Computed values

- gas-phase reaction SeF2 + NH3 → SeF(NH2) + HF: ωB97M-V//PBE0-D3(BJ) (remark: not checked against measurements; the barrier from the reactants' complex may be much higher) enthalpy of activation at 298 K (one step, relative to separated reactants) 96.0 kJ mol⁻¹, Gibbs free energy of activation at 298 K and 1 bar (one step, relative to separated reactants) 141 kJ mol⁻¹, Gibbs free energy of activation at 500 K and 1 bar (one step, relative to separated reactants) 172 kJ mol⁻¹, Gibbs free energy of activation at 700 K and 1 bar (one step, relative to separated reactants) 202 kJ mol⁻¹
- gas-phase proton-transfer reaction SnCl₂ + N₂H₄ → Sn(NH₂NH)Cl + HCl: collision-limit rate theory on ωB97M-V//ωB97X-D3(BJ) (remark: this method missed its lab check on rates; no saddle was found, and the real rate may be far lower) upper bound on log10(reaction probability per collision) at 100 °C (high-pressure limit) -11.0, upper bound on log10(reaction probability per collision) at 200 °C (high-pressure limit) -8.8, upper bound on log10(reaction probability per collision) at 300 °C (high-pressure limit) -7.4, upper bound on log10(reaction probability per collision) at 400 °C (high-pressure limit) -6.4
- Ir(CH₂CHCH₂)(CO)₃* + O* -> Ir(CO)₃* + CH₂CH(CH₂)O* on Ir (211): harmonic transition-state theory on RPBE//rev-vdW-DF2 (remark: the barrier may be far too high, as the path may not begin at the reactant's lowest pose; only an estimate, as no saddle converged; further bonds break past the saddle) log10 of the forward rate constant in s⁻¹ at 200 °C, per site at unit coverages -5.6, log10 of the forward rate constant in s⁻¹ at 300 °C, per site at unit coverages -2.2, log10 of the forward rate constant in s⁻¹ at 400 °C, per site at unit coverages 0.2, log10 of the reverse rate coefficient in s⁻¹ per surface site at 300 °C, for unit coverages of the reacting species -12.6
- gas-phase reaction MoCl5(SMe2) → MoCl5 + Me2S: ωB97M(2)//PBE0-D3(BJ) (remark: this method missed its lab check) bond dissociation enthalpy, ΔH_298 88.3 kJ mol⁻¹
- clean (0001) surface of ruthenium, reaction Ru(EtCp)2 → C14H17Ru* + H* (by C-H scission; Ru(EtCp)2 = bis(ethylcyclopentadienyl)ruthenium) at a full inhibitor layer of trimethoxy(propyl)silane (bound by Si(nPr)(OMe)3 → SiC6H15O3* + ½ H2; 1.9 per nm²), less one molecule per cell,, 1.57 nm² cell, gas at 10 Pa: transition-state theory on r2SCAN+rVV10 (remark: not checked against measurements; assumes that the H is carried off; with estimated vibrations) log10 of net reaction events per site per second at 150 °C, disregarding competing reactions 4.2, log10 of net reaction events per site per second at 250 °C, disregarding competing reactions 4.1, log10 of net reaction events per site per second at 350 °C, disregarding competing reactions 4.1
- AlN(10-10), with one OH on each top Al and one H on each top N, after replacing 1.1 OH per nm² by F, reaction OH(surface) + HF(g) → F(surface) + H2O(g), 0.93 nm² cell: rev-vdW-DF2//r2SCAN+rVV10 (remark: not checked against measurements; the starting surface has a lower form) mean ΔE_rxn from zero up to this coverage -0.41 eV
- amorphous gallium-zinc oxide (1:1 Ga:Zn), O atom (neighbours Ga at 1.81 Å (which has 3 O), Zn at 1.88 Å (4 O), Zn at 1.93 Å (5 O); 2.7 Å from the defect) at an O vacancy holding one H (charge 0; as H on metal; the missing O was bonded to 2 Ga and 1 Zn; nearest metals Zn at 1.8 Å, Ga at 1.9 Å, Zn at 2.5 Å, Ga at 2.8 Å and Ga at 3.3 Å): DFT (r2SCAN) (remark: not checked against measurements; a learned potential made the glass; this form is never the stable one in HSE06) A_iso(¹⁷O) -48.2 MHz, smallest-magnitude principal value of the ¹⁷O hyperfine tensor -37.2 MHz, principal ¹⁷O HFCC (middle in magnitude) -37.4 MHz, ¹⁷O hyperfine tensor eigenvalue of greatest magnitude -70.0 MHz
- cubic C (space group Fd3̄m), Y_{C}: hybrid DFT (HSE06) closest yttrium–carbon distance, charge state -1 1.95 Å, off-center displacement of Y (charge state -1) 0.11 Å
- clean Si(100)-p(2×2) with buckled dimers, etch step (*Si)2(*SiCl)SiCl → (*Si)2SiCl2 + *Si (Cl moving from its neighbour; once the site has reacted with 1 Cl2), 1.18 nm² cell: r2SCAN+rVV10 ZPE correction to the activation energy -0.03 eV
- O-covered Al₃Ti(110) surface with Al termination (atomic O adlayer), 1.4 nm² cell: rev-vdW-DF2 (remark: not checked against measurements) ΔEf per adsorbate at 0.7 nm^-2 vs. O₂(g), mean -4.27 eV
- the gas-phase dissociative electron attachment e⁻ + Ru(MeCp)H → Ru(MeCp)⁻ + H: PBE0-D3(BJ)//ωB97X-D3(BJ) (remark: not checked against measurements; a ground state's spin is unsure) reaction threshold energy from thermochemistry at 0 K 2.61 eV
- Ge(110), with one H on each top Ge atom, etch step (*Ge)(*GeH)2GeH + H2O(g) + H2O(g) → (*GeH)2GeH(OH) + *GeH + H2O(g) (H2O breaking the Ge-Ge back bond, with a second H2O as the proton's relay), 1.36 nm² cell: r2SCAN+rVV10 (remark: not checked against measurements) coadsorption energy E_coads of both reactant molecules (negative = bound) -0.54 eV, ΔE_rxn with reactants and products at infinite separation 0.57 eV, ΔE on going from isolated reactants to isolated products at the preferred site among those tested 0.52 eV, E(adsorbed products) − E(separated reactants) 0.46 eV, desorption energy of the gas-phase product 0.11 eV
- MoSe₂ (4 ML, layer sequence AbA BcB AbA BcB), sites lettered from the bottom, anions in capitals: HSE06-D3(BJ) on r2SCAN+rVV10 geometries (remark: not checked against measurements) Δφ (electrostatic potential in vacuum, above minus below) -46.6 mV, vertical electric polarisation P_2D (upwards taken as positive) -0.413 pC/m
- an extra Mg atom in densified amorphous SiO2, charge +1, Fermi level at mid-gap, mean over cells' lowest sites: DD-PBE0 on r2SCAN geometries (remark: not checked against measurements; the glass is a bond-switching model; charge or spin leaves the guest in some cells) dissolution energy with respect to a free Mg atom -1.27 eV
- monoclinic InGaZnO₄ (space group P2/m), nearest-neighbor Al_{Ga}–Hf_{In} pair, Ga and Zn ordered in rows, charge +1, on the In site with 6 O at 2.17 to 2.23 Å, atom: O with 1 Al at 1.81 Å, 2 Zn at 2.01 to 2.02 Å and 1 Hf at 2.34 Å, 1.8 Å from the defect: PBEsol ΔSCF on r2SCAN geometries (remark: such values missed their lab check) O 1s binding energy shift with respect to the corresponding site in the pristine bulk 0.35 eV, O 1s BE shift referenced to the mean over O sites in the pristine host 0.44 eV
- the gas-phase ion-pair formation e⁻ + BH2(NHtBu) → BH2⁻ + NHtBu⁺ (rearranged) + e⁻: CCSD(T)//ωB97X-D3(BJ) (remark: not checked against measurements; a ground state's spin is unsure) reaction threshold energy from thermochemistry at 0 K 10.62 eV
- hexagonal VSi₂ (101̄2) (space group P6₂22), outer planes as cut: V/VSi/Si/Si2 at depths of 0.0/0.4/0.8/1.2 Å: rev-vdW-DF2 (remark: not checked against measurements) workfunction 4.30 eV; vs experiment: VSi2 (P6222): work function 3.2 eV (298 K)
- antiparallel bilayer SnS₂ with AbC AcB stacking, under a vertical pressure of 2 GPa, sites lettered from the bottom, anions in capitals: optB86b-vdW (remark: not checked against measurements; sensitive to the choice of valence shells) vertical distance between the nearest atomic planes of adjacent layers 2.672 Å
- monoclinic HfO2 (space group P21/c), interstitial Li, charge +1, no free-carrier scattering, 1e20 defects/cm³: PBEsol (partly with r2SCAN force constants) + T-matrix and Boltzmann transport (remark: the same calculation in r2SCAN missed its lab check on dopants that give free carriers; the defect's scattering is probably a little low; the host's anharmonic force constants fit less well than usual) mode-averaged phonon-defect scattering rate at 1.5 THz with only the interatomic force constants (IFCs) perturbed 0.93 ns⁻¹, mode-averaged phonon-defect scattering rate at 2 THz with only the interatomic force constants (IFCs) perturbed 3.0 ns⁻¹, mode-averaged phonon-defect scattering rate at 3 THz with only the interatomic force constants (IFCs) perturbed 25 ns⁻¹, mode-averaged phonon-defect scattering rate at 4 THz with only the interatomic force constants (IFCs) perturbed 33 ns⁻¹, mode-averaged phonon-defect scattering rate at 6 THz with only the interatomic force constants (IFCs) perturbed 58 ns⁻¹, mode-averaged phonon-defect scattering rate at 8 THz with only the interatomic force constants (IFCs) perturbed 73 ns⁻¹
- gaseous Ru(O)H2, name: dihydridooxoruthenium: ωB97M-V//ωB97X-D3(BJ) (remark: not checked against measurements) vertical ionization energy 9.31 eV, adiabatic ionization potential with rearrangement of the cation 7.85 eV, EA (vertical) 1.30 eV, adiabatic electron affinity 1.76 eV, first VDE of the corresponding monoanion 2.16 eV
- a shorted capacitor of polar (Pca21) Hf0.5Zr0.5O2 (111) between Al(111) electrodes, 6 cation planes thick, ordered alloy, fcc Al strained to fit the film, abrupt single-domain model, polarization counted from cubic fluorite: r2SCAN+rVV10 (remark: this method missed its lab check; includes any change in the interface's bonding) n-type Schottky barrier for P away from the electrode relative to P toward it -0.07 eV, change in electron Schottky barrier height on polarization reversal, scaled to a thick film (P away from minus toward the electrode) -0.07 eV, screening length λ_eff -0.010 Å
- hydrogenated amorphous silicon carbide (a-SiC:H, 42 at.% H, Si₄₀C₄₄H₆₀ cell), reaction Si-CH3 + NH3 → Si-NH2 + CH4 of one molecule with one Si-CH3 bond, at one 1.89 Å bond picked as typical, with the attacked Si bonded to 4 C, and the leaving C to 3 H and 1 Si at angles of 104°, 109° and 122° to the bond, before the molecule comes: r2SCAN+rVV10 (remark: the glass is a bond-switching model) attacked-Si Bader charge 2.79 e, QTAIM charge of the leaving C atom -0.72 e
- AlN (wurtzite), Zn content 25% and Zr content 25% of cation sites, stress-free, one quasi-random Al24Zn12Zr12N48 cell: DFT (LDA) (remark: not checked against measurements) a-axis lattice parameter 3.265 Å, c lattice parameter 4.993 Å
- a 4-layer stack of MoS2 in AbA BaB AbA BaB stacking, sites lettered from the bottom, anions in capitals: optB86b-vdW (remark: not checked against measurements) theoretical bandgap 1.01 eV
- zinc-blende GeSi, Pᵢ, ordered model, charge +1, no free-carrier scattering, 1e20 defects/cm³: PBEsol (partly with r2SCAN force constants) + T-matrix and Boltzmann transport (remark: the same calculation in r2SCAN missed its lab check on dopants that give free carriers; from a small supercell, whose images affect the defect strongly; the real, disordered material conducts heat much less well; the force constants are rough) phonon thermal conductivity at 300 K including only the defect's force-constant perturbation and not its mass 52.3 W m-1 K-1
- free pair of neutral krypton and rubidium atoms, lowest electronic state found: scalar-relativistic r2SCAN relative energy E_rel of the second-lowest vs. the lowest electronic configuration found at 0.35 Å 0.97 eV, relative energy E_rel of the second-lowest vs. the lowest electronic configuration found at 0.45 Å 0.80 eV, relative energy E_rel of the second-lowest vs. the lowest electronic configuration found at 0.5 Å 0.45 eV, relative energy E_rel of the second-lowest vs. the lowest electronic configuration found at 0.9 Å 0.33 eV, relative energy E_rel of the second-lowest vs. the lowest electronic configuration found at 1 Å 0.56 eV, relative energy E_rel of the second-lowest vs. the lowest electronic configuration found at 1.2 Å 0.45 eV
- cyclo[C(CH₂CH₃)CH₂CH₂CH₂CH] adsorbed on the mixed Ru/Si-terminated (110) surface of CsCl-type RuSi: optB88-vdW//rev-vdW-DF2 (remark: the same calculation in rev-vdW-DF2 missed its lab check on binding energies) harmonic free energy of adsorption at 10 Pa and 200 °C 0.46 eV, harmonic free energy of adsorption at 10 Pa and 300 °C 0.75 eV, harmonic free energy of adsorption at 10 Pa and 400 °C 1.03 eV
- reaction BF(OH₂)(g) → BF(g) + H₂O(g): ωB97M-V//ωB97X-D3(BJ) (remark: not checked against measurements; the neutral has a lower form) 0 K bond dissociation energy 0.04 eV
- cleavage of nitrogen from surface-bound CH₃N, with CH₃ and N both staying adsorbed, on tetragonal WSi₂(112) terminated by silicon: rev-vdW-DF2 C-N bond length in the transition state (breaking bond) 2.05 Å, modulus of the imaginary harmonic frequency of the transition structure on a rigid slab 578 cm^-1, transition-state net Bader charge of the adsorbate -1.73 e, change in forward activation energy on including zero-point energy -0.13 eV
- gas-phase electron-impact dissociative ionization RhF₂(NH₂) + e⁻ → F⁺ + RhF(NH₂) + 2e⁻: CCSD(T)//ωB97X-D3(BJ) (remark: not checked against measurements; a ground state's spin is unsure) reaction threshold energy from thermochemistry at 0 K 20.84 eV
- gas-phase reaction B(NEtMe)3 → B(NHMe)(NEtMe)2 + C2H4: ωB97M-V//PBE0-D3(BJ) (remark: not checked against measurements) ΔH‡_298K for a single step 290.0 kJ mol⁻¹, activation Gibbs energy ΔG‡ at 298 K and 1 bar for a single step 288 kJ mol⁻¹, activation Gibbs energy ΔG‡ at 500 K and 1 bar for a single step 287 kJ mol⁻¹, activation Gibbs energy ΔG‡ at 700 K and 1 bar for a single step 286 kJ mol⁻¹
- clean TiN(100) surface after uptake of 16.8 Br atoms/nm², reaction Br(g) → Br(surface), 0.71 nm² cell: r2SCAN+rVV10 (remark: not checked against measurements; a rebuilt layer, which a real surface needn't reach; the slab may be too thin) mean ΔE_rxn from zero up to this coverage -2.38 eV